Task: estimate the DFT (r2SCAN) result for a (11-20)-oriented surface of Sc5C (R-3m) (slab thickness = 9.8 Å).
Answer: specific surface energy 1.53 J/m²

Task: estimate the MEAM (force field) result for a (101)-oriented surface of Cu4Pt3 (I4/mmm) (slab thickness = 8.2 Å).
Answer: specific surface energy 1.69 J/m²

Task: estimate the DFT-PBEsol result for a (110)-oriented surface of Li2NaSb (Fm-3m) (slab thickness = 7.2 Å).
Answer: specific surface energy 0.59 J/m²

Q: What does r2SCAN+SOC give for the (11-20) surface of Sc3Sb2S (P-3m1) (7.8 Å film) (remark: doubtful: it includes the strain energy of another functional's geometry)?
A: The specific surface energy is 0.98 J/m².

Task: estimate the DFT (LDA) result for a (100)-oriented surface of NiPdCaP2 (I-4m2) (slab thickness = 6.0 Å) (remark: doubtful: it includes the strain energy of another functional's geometry).
Answer: specific surface energy 1.30 J/m²

Q: What does hybrid DFT (HSE06) give for a (10-10)-oriented surface of PbHgEu (P63mc) (slab thickness = 17.2 Å) (remark: doubtful: it includes the strain energy of another functional's geometry)?
A: The specific surface energy is 0.77 J/m².

Q: What does r2SCAN+SOC give for a (101)-oriented surface of RhBaB (P4/nmm) (slab thickness = 10.8 Å) (remark: doubtful: it includes the strain energy of another functional's geometry)?
A: The specific surface energy is 0.91 J/m².

Task: estimate the EAM (force field) result for the (110) surface of Pt3Ni7 (Pmm2) (4.2 Å film).
Answer: specific surface energy 2.09 J/m²